DFT results

1. a shorted capacitor of polar (Pca21) Hf0.5Zr0.5O2 (001) between Mo(110) electrodes, 8 cation planes thick, ordered alloy, bcc Mo strained to fit the film, abrupt single-domain model, polarization counted from cubic fluorite, with V in place of all the outermost cations and 1/2 O added for each outermost cation at its top interface, polarized away from the top interface: spin-polarized r2SCAN+rVV10 on geometries relaxed without spin (remark: the same calculation in HSE06 missed its lab check; sensitive to spin) n-type SBH (polarization away from the interface) 2.69 eV, n-type Schottky barrier with polarisation pointing towards the interface 1.46 eV, hole barrier height for polarization directed away from the interface 1.93 eV, hole barrier height for polarization directed toward the interface 3.16 eV
2. wurtzite Al<sub>0.67</sub>Sc<sub>0.33</sub>N(0001) film sandwiched between two Pt(111) electrodes under short-circuit boundary conditions, 8 cation planes thick, ordered alloy with zigzag chains of the rarer cation, fcc Pt strained to fit the film, abrupt single-domain model, with Sc in place of all the outermost cations at its top interface, polarized toward the top interface: HSE06 band edges on the r2SCAN+rVV10 line-up (remark: this method missed its lab check) n-type SBH (polarization away from the interface) 2.30 eV, n-type Schottky barrier with polarisation pointing towards the interface 3.41 eV, hole barrier height for polarization directed away from the interface 2.02 eV, hole barrier height for polarization directed toward the interface 0.91 eV
3. polar Pca2_1 Hf<sub>0.5</sub>Zr<sub>0.5</sub>O<sub>2</sub>(001) slab between two RuAl(110) electrodes held at the same potential, 8 cation planes thick, ordered alloy, CsCl-type RuAl strained to fit the film, abrupt single-domain model, polarization counted from cubic fluorite, with 1 O added for each outermost cation at its top interface, polarized away from the top interface: TASK on r2SCAN+rVV10 geometries (remark: the same calculation in HSE06 missed its lab check; an electrode reconstructed) n-type SBH (polarization away from the interface) 2.09 eV, n-type Schottky barrier with polarisation pointing towards the interface 2.11 eV, hole barrier height for polarization directed away from the interface 3.27 eV, hole barrier height for polarization directed toward the interface 3.24 eV
4. wurtzite Zn<sub>0.67</sub>Mg<sub>0.33</sub>O(0001) film sandwiched between two W(110) electrodes under short-circuit boundary conditions, 8 cation planes thick, ordered alloy with zigzag chains of the minority cation, bcc W strained to the film, single domain: PBEsol with a finer k-mesh on r2SCAN+rVV10 geometries (remark: the same calculation in HSE06 missed its lab check; the electrode is strained by up to 5.7%; an interface reacted; carriers spilled into the film in r2SCAN+rVV10, so barriers and fields reflect a pinned band edge, not the interface) n-type SBH (polarization away from the interface) -0.83 eV, n-type Schottky barrier with polarisation pointing towards the interface -0.22 eV, hole barrier height for polarization directed away from the interface 2.44 eV, hole barrier height for polarization directed toward the interface 1.83 eV
5. a shorted capacitor of polar (Pca21) ZrO2 (001) between Ti-ended TiN(111) electrodes, 8 cation planes thick, rock-salt TiN strained to fit the film, abrupt single-domain model, polarization counted from cubic fluorite, with 1/2 O added and 1/2 H added for each outermost cation at its top interface, polarized away from the top interface: LDA on r2SCAN+rVV10 geometries (remark: the same calculation in HSE06 missed its lab check; a band edge is near the Fermi level in r2SCAN+rVV10, so carriers may spill into the film; electrons in the film probably pin an interface's barrier) n-type SBH (polarization away from the interface) 0.69 eV, n-type Schottky barrier with polarisation pointing towards the interface 0.22 eV, hole barrier height for polarization directed away from the interface 3.13 eV, hole barrier height for polarization directed toward the interface 3.60 eV
6. short-circuited capacitor of (100)-oriented tetragonal Hf<sub>0.5</sub>Zr<sub>0.5</sub>O<sub>2</sub> (space group P42/nmc) with (0001)-oriented ruthenium electrodes, 8 cation planes thick, ordered alloy, clamped to the polar phase's lattice, pseudocubic indices, fourfold axis in the plane along the polar phase's long axis, hcp Ru strained to fit the film, abrupt single-domain model: HSE06 band edges on the r2SCAN+rVV10 line-up (remark: this method missed its lab check; the electrode is strained by up to 5.9%) electron barrier height averaged over both interfaces 2.33 eV, two-interface average hole barrier Φ<sub>h</sub> 3.66 eV
7. polar orthorhombic Hf<sub>0.5</sub>Zr<sub>0.5</sub>O<sub>2</sub>(001) thin film (space group Pca2_1) with silicon-terminated CoSi<sub>2</sub>(001) top and bottom electrodes shorted together, 8 cation planes thick, ordered alloy, fluorite-type CoSi2 strained to fit the film, abrupt single-domain model, polarization counted from cubic fluorite, with 1/2 O added and 1/2 H added for each outermost cation at its top interface, polarized away from the top interface: TASK on r2SCAN+rVV10 geometries (remark: the same calculation in HSE06 missed its lab check; the electrode is strained by up to 5.1%; an electrode reconstructed) n-type SBH (polarization away from the interface) 2.90 eV, n-type Schottky barrier with polarisation pointing towards the interface 1.96 eV, hole barrier height for polarization directed away from the interface 2.41 eV, hole barrier height for polarization directed toward the interface 3.36 eV
8. orthorhombic (Pca2_1) Hf<sub>0.5</sub>Zr<sub>0.5</sub>O<sub>2</sub>(001) ferroelectric capacitor with Ti-terminated TiN(111) electrodes at zero bias, 8 cation planes thick, ordered alloy, rock-salt TiN strained to fit the film, abrupt single-domain model, polarization counted from cubic fluorite, with W in place of all the outermost cations and 1 O added for each outermost cation at its top interface, polarized toward the top interface: RPBE on r2SCAN+rVV10 geometries (remark: the same calculation in HSE06 missed its lab check; sensitive to spin) n-type SBH (polarization away from the interface) 0.94 eV, n-type Schottky barrier with polarisation pointing towards the interface 2.08 eV, hole barrier height for polarization directed away from the interface 3.27 eV, hole barrier height for polarization directed toward the interface 2.14 eV
9. shorted metal/Zn<sub>0.67</sub>Mg<sub>0.33</sub>O/metal structure ((0001)-oriented wurtzite film, Zr(0001) electrodes), 8 cation planes across the film, ordered cation sublattice with zigzag chains of the minority species, film's in-plane lattice imposed on hcp Zr, no domain walls: PBEsol on r2SCAN+rVV10 geometries (remark: the same calculation in HSE06 missed its lab check; an interface reacted; carriers spilled into the film in r2SCAN+rVV10, so barriers and fields reflect a pinned band edge, not the interface) n-type SBH (polarization away from the interface) -0.90 eV, n-type Schottky barrier with polarisation pointing towards the interface -0.20 eV, hole barrier height for polarization directed away from the interface 2.51 eV, hole barrier height for polarization directed toward the interface 1.81 eV
10. shorted capacitor of wurtzite Al0.67Sc0.33N (0001) on Pt(111) and under W-ended WN(0001), 8 cation planes thick, ordered alloy with zigzag chains of the rarer cation, fcc Pt and NiAs-type WN strained to fit the film, abrupt single-domain model, polarized away from the top interface: spin-polarized r2SCAN+rVV10 on geometries relaxed without spin (remark: the same calculation in HSE06 missed its lab check) n-type SBH (polarization away from the interface) 0.73 eV, n-type Schottky barrier with polarisation pointing towards the interface 2.23 eV, hole barrier height for polarization directed away from the interface 2.68 eV, hole barrier height for polarization directed toward the interface 1.18 eV
11. orthorhombic (Pca2_1) HfO<sub>2</sub>(001) ferroelectric capacitor with Zr-terminated ZrB<sub>2</sub>(0001) electrodes at zero bias, t<sub>FE</sub> = 8 cation layers, ZrB<sub>2</sub> (AlB<sub>2</sub> type) strained to the FE, abrupt interfaces, single domain, P referenced to Fm-3m fluorite: RPBE on r2SCAN+rVV10 geometries (remark: the same calculation in HSE06 missed its lab check) n-type SBH (polarization away from the interface) 1.08 eV, n-type Schottky barrier with polarisation pointing towards the interface 0.46 eV, hole barrier height for polarization directed away from the interface 3.45 eV, hole barrier height for polarization directed toward the interface 4.07 eV
12. wurtzite Al<sub>0.86</sub>B<sub>0.14</sub>N(0001) film sandwiched between two Cu(111) electrodes under short-circuit boundary conditions, 8 cation layers, ordered zigzag chains of the minority cation, mismatch taken up by straining the fcc Cu, abrupt interfaces, no domain walls: PBEsol with a finer k-mesh on r2SCAN+rVV10 geometries (remark: the same calculation in HSE06 missed its lab check; the electrode is strained by up to 6.1%) n-type SBH (polarization away from the interface) 3.22 eV, n-type Schottky barrier with polarisation pointing towards the interface 2.66 eV, hole barrier height for polarization directed away from the interface 1.20 eV, hole barrier height for polarization directed toward the interface 1.76 eV
13. orthorhombic (Pca2_1) HfO<sub>2</sub>(001) ferroelectric capacitor with Ti-terminated TiN(111) electrodes at zero bias, 8 cation planes thick, rock-salt TiN strained to fit the film, abrupt single-domain model, polarization counted from cubic fluorite, with 1 O removed for each outermost cation at its top interface, polarized toward the top interface: PBEsol with a finer k-mesh on r2SCAN+rVV10 geometries (remark: the same calculation in HSE06 missed its lab check; electrons in the film probably pin an interface's barrier) n-type SBH (polarization away from the interface) 0.88 eV, n-type Schottky barrier with polarisation pointing towards the interface 0.33 eV, hole barrier height for polarization directed away from the interface 3.47 eV, hole barrier height for polarization directed toward the interface 4.02 eV
14. shorted capacitor of polar (Pca21) Hf0.5Zr0.5O2 (001) on Ti-ended TiN(111) and under W(110), 8 cation planes thick, ordered alloy, rock-salt TiN and bcc W strained to fit the film, abrupt single-domain model, polarization counted from cubic fluorite, polarized away from the top interface: spin-polarized r2SCAN+rVV10 on geometries relaxed without spin (remark: the same calculation in HSE06 missed its lab check; the film became distorted at an interface) n-type SBH (polarization away from the interface) 1.40 eV, n-type Schottky barrier with polarisation pointing towards the interface 0.38 eV
15. short-circuited Mo(110)/ZrO<sub>2</sub>(001)/Mo(110) capacitor with a polar Pca2_1 film, 8 cation planes thick, bcc Mo strained to fit the film, abrupt single-domain model, polarization counted from cubic fluorite, with 1/2 O added for each outermost cation at its top interface, polarized toward the top interface: TASK on r2SCAN+rVV10 geometries (remark: the same calculation in HSE06 missed its lab check) n-type SBH (polarization away from the interface) 1.69 eV, n-type Schottky barrier with polarisation pointing towards the interface 1.66 eV, hole barrier height for polarization directed away from the interface 3.43 eV, hole barrier height for polarization directed toward the interface 3.46 eV
16. short-circuited Cu(111)/Hf<sub>0.5</sub>Zr<sub>0.5</sub>O<sub>2</sub>(001)/Cu(111) capacitor with a polar Pca2_1 film, 8-cation-layer film, cation-ordered, fcc Cu electrodes strained to the film's lattice, monodomain, sharp interfaces, polarization referenced to the cubic fluorite phase: PBEsol with a finer k-mesh on r2SCAN+rVV10 geometries (remark: the same calculation in HSE06 missed its lab check) n-type Schottky barrier with polarisation pointing towards the interface 2.42 eV, hole barrier height for polarization directed toward the interface 1.63 eV
17. short-circuited LaNiO<sub>3</sub>(001)/ZrO<sub>2</sub>(001)/LaNiO<sub>3</sub>(001) capacitor with a polar Pca2_1 film and NiO<sub>2</sub>-terminated electrodes, 8 cation planes, Pm-3m perovskite LaNiO<sub>3</sub> strained to fit the film, abrupt monodomain, fluorite (cubic) polarization reference: r2SCAN+rVV10 (remark: the same calculation in HSE06 missed its lab check; the electrode is strained by up to 5.7%; an electrode reconstructed; sensitive to spin; carriers spilled into the film in r2SCAN+rVV10, so barriers and fields reflect a pinned band edge, not the interface) n-type SBH (polarization away from the interface) 4.34 eV, n-type Schottky barrier with polarisation pointing towards the interface 4.20 eV, hole barrier height for polarization directed away from the interface 0.08 eV, hole barrier height for polarization directed toward the interface 0.23 eV
18. a shorted capacitor of wurtzite Ga0.67Sc0.33N (0001) between Ir(111) electrodes, 8 cation planes thick, ordered alloy with zigzag chains of the rarer cation, fcc Ir strained to fit the film, abrupt single-domain model: r2SCAN+rVV10 (remark: the same calculation in HSE06 missed its lab check) n-type SBH (polarization away from the interface) 1.78 eV, n-type Schottky barrier with polarisation pointing towards the interface 2.28 eV, hole barrier height for polarization directed away from the interface 1.71 eV, hole barrier height for polarization directed toward the interface 1.22 eV
19. a shorted capacitor of polar (Pca21) Hf0.5Zr0.5O2 (001) between Ta-ended TaN(111) electrodes, 8 cation planes thick, ordered alloy, rock-salt TaN strained to fit the film, abrupt single-domain model, polarization counted from cubic fluorite, with 1/2 O added and 1/2 H added for each outermost cation at its top interface, polarized toward the top interface: PBEsol with a finer k-mesh on r2SCAN+rVV10 geometries (remark: the same calculation in HSE06 missed its lab check; an electrode reconstructed) n-type SBH (polarization away from the interface) 0.81 eV, n-type Schottky barrier with polarisation pointing towards the interface 1.11 eV, hole barrier height for polarization directed away from the interface 3.23 eV, hole barrier height for polarization directed toward the interface 2.93 eV
20. short-circuited VN(001)/KNbO<sub>3</sub>(001)/VN(001) heterostructure with KNbO<sub>3</sub> in the tetragonal P4mm phase, 16 cation planes thick, ending in NbO2 below and KO above, rock-salt VN strained to fit the film, started as one domain, polarized away from the top interface: RPBE on r2SCAN+rVV10 geometries (remark: the same calculation in HSE06 missed its lab check; sensitive to the k-mesh; carriers spilled into the film in r2SCAN+rVV10, so barriers and fields reflect a pinned band edge, not the interface) n-type SBH (polarization away from the interface) -0.50 eV, n-type Schottky barrier with polarisation pointing towards the interface -0.29 eV, hole barrier height for polarization directed away from the interface 2.14 eV, hole barrier height for polarization directed toward the interface 1.94 eV